DFT results

With r2SCAN on HSE06 geometries, we obtain for N on P's site next to O on P's site in zinc-blende GaP in F-43m (charge 0, spin 1/2, about Cs symmetry, nucleus: P with 4 Ga at 2.36 Å, 6.02 Å from the atom with the most spin, mean of 2 alike) (remark: the isotropic part lacks core polarization) an isotropic hfcc a(³¹P) of 42.6 MHz and a ³¹P anisotropic hyperfine coupling constant b (A∥ = a + 2b) of 5.24 MHz.